Computed values

DFT (r2SCAN) predicts that LuO2 (C2/m) has a Voigt–Reuss–Hill shear modulus of 78.06 GPa, a Hill-averaged Young's modulus of 203.7 GPa, a νH of 0.305, a vL (polycrystal) of 5.421 km s⁻¹, a vt (polycrystal) of 2.872 km s⁻¹ and a θD from elastic constants of 416.2 K.

GFN1-xTB (tight binding) gives InGa5BAs7 (R3m) a Voigt–Reuss–Hill shear modulus of 24.67 GPa, a Hill-averaged Young's modulus of 65.74 GPa, a C11 of 93.76 GPa, a C12 of 55.32 GPa, a C13 of 40.91 GPa and a C33 of 128.3 GPa.

PET-MAD-S 1.6 (machine-learned potential) gives tetragonal Ba₃SrIn₄P₄ (I4mm) a Voigt–Reuss–Hill shear modulus of 11.76 GPa, a Hill-averaged Young's modulus of 31.63 GPa, an ω_max(Γ) of the simulation cell of 322.1 cm⁻¹, a ΔH_mix relative to SrInP (P4/nmm) and BaInP (P4/nmm) of 11.11 meV atom⁻¹, a νH of 0.344 and a vL (polycrystal) of 3.272 km s⁻¹.

DFT (r2SCAN) gives rhombohedral Y₅Sc₃As₇P (R3m) a Voigt–Reuss–Hill shear modulus of 58.09 GPa, a Hill-averaged Young's modulus of 142.0 GPa, a ΔH_mix relative to Y₅Sc₃As₈ (R3̄m) and Y₅Sc₃P₈ (R3̄m) of 4.751 meV atom⁻¹, a νH of 0.222, a vL (polycrystal) of 5.632 km s⁻¹ and a vt (polycrystal) of 3.366 km s⁻¹.

PET-OMat-S (machine-learned potential) gives MnAg4Pt4 (Cm) a Voigt–Reuss–Hill shear modulus of 45.18 GPa, a Hill-averaged Young's modulus of 122.4 GPa, an ω_max(Γ) of the simulation cell of 182.9 cm⁻¹, a ΔH_mix relative to MnPt₈ (I4/mmm) and MnAg₈ (I4/mmm) of -3.909 meV atom⁻¹, a νH of 0.355 and a vL (polycrystal) of 3.739 km s⁻¹.

PET-OMat-S (machine-learned potential) predicts that monoclinic CdZn₃S₃Se (Cm) has a Voigt–Reuss–Hill shear modulus of 26.02 GPa, a Hill-averaged Young's modulus of 68.27 GPa, a νH of 0.312, a vL (polycrystal) of 4.615 km s⁻¹, a vt (polycrystal) of 2.414 km s⁻¹ and a θD from elastic constants of 284.8 K.

DFT-PBEsol predicts that YSc4Ir5 (P4/mmm) has a Voigt–Reuss–Hill shear modulus of 82.66 GPa, a Hill-averaged Young's modulus of 214.0 GPa, a C11 of 300.7 GPa, a C12 of 84.30 GPa, a C13 of 127.3 GPa and a C33 of 284.7 GPa.

MACE-MPA-0 (machine-learned potential) gives hexagonal HfCo₂Ga (P6₃/mmc) a Voigt–Reuss–Hill shear modulus of 60.16 GPa, a Hill-averaged Young's modulus of 160.9 GPa, a C11 of 252.5 GPa, a C12 of 125.0 GPa, a C13 of 130.9 GPa and a C33 of 209.4 GPa.

SevenNet-l3i5 (machine-learned potential) gives monoclinic Au₄Ag₃CdIn (Cm) a Voigt–Reuss–Hill shear modulus of 7.05 GPa, a Hill-averaged Young's modulus of 20.66 GPa, an ω_max(Γ) of the simulation cell of 133.9 cm⁻¹, a ΔH_mix relative to Au₄Ag₃In₂ (C2/m) and Au₄Ag₃Cd₂ (C2/m) of -0.858 meV atom⁻¹, a νH of 0.466 and a vL (polycrystal) of 2.883 km s⁻¹.

MACE-MPA-0 (machine-learned potential) predicts that TiNb2B2 (P4/mbm) has a Voigt–Reuss–Hill shear modulus of 154.6 GPa, a Hill-averaged Young's modulus of 385.2 GPa, a C11 of 424.4 GPa, a C12 of 153.2 GPa, a C13 of 170.6 GPa and a C33 of 438.5 GPa.

PET-OMat-S (machine-learned potential) predicts that VFe2S4 (Pm) has a Voigt–Reuss–Hill shear modulus of 28.58 GPa, a Hill-averaged Young's modulus of 71.95 GPa, an ω_max(Γ) of the simulation cell of 429.8 cm⁻¹, a νH of 0.259, a vL (polycrystal) of 4.521 km s⁻¹ and a vt (polycrystal) of 2.579 km s⁻¹.

EAM (force field) gives tetragonal Pt₂NiAg (P4/mmm) a Voigt–Reuss–Hill shear modulus of 47.85 GPa, a Hill-averaged Young's modulus of 131.6 GPa, a C11 of 289.5 GPa, a C12 of 127.2 GPa, a C13 of 152.1 GPa and a C33 of 178.1 GPa.

DFT (r2SCAN) gives monoclinic BaPtO₃ (C2/m) a Voigt–Reuss–Hill shear modulus of 30.82 GPa, a Hill-averaged Young's modulus of 82.38 GPa, a νH of 0.337, a vL (polycrystal) of 3.910 km s⁻¹, a vt (polycrystal) of 1.941 km s⁻¹ and a θD from elastic constants of 260.4 K.

PET-MAD-S 1.6 (machine-learned potential) predicts that Hf5ZrSe8 (P1) has a Voigt–Reuss–Hill shear modulus of 44.37 GPa, a Hill-averaged Young's modulus of 113.6 GPa, an ω_max(Γ) of the simulation cell of 241.0 cm⁻¹, a ΔH_mix relative to Zr₃Se₄ (C2/m) and Hf₃Se₄ (C2/m) of -2.456 meV atom⁻¹, a νH of 0.280 and a vL (polycrystal) of 4.088 km s⁻¹.

DFT-PBEsol gives orthorhombic K₂PtIBr₃ (Amm2) a Voigt–Reuss–Hill shear modulus of 6.35 GPa, a Hill-averaged Young's modulus of 16.11 GPa, an ω_max(Γ) of the simulation cell of 234.1 cm⁻¹, a ΔH_mix relative to K₂PtBr₄ (P4/mmm) and K₂PtI₄ (P4/mmm) of 1.360 meV atom⁻¹, a νH of 0.268 and a vL (polycrystal) of 2.145 km s⁻¹.

EAM (force field) predicts that hexagonal Pt₃Pd (P6₃/mmc) has a Voigt–Reuss–Hill shear modulus of 61.18 GPa, a Hill-averaged Young's modulus of 170.6 GPa, a C11 of 389.5 GPa, a C12 of 247.7 GPa, a C13 of 199.7 GPa and a C33 of 356.5 GPa.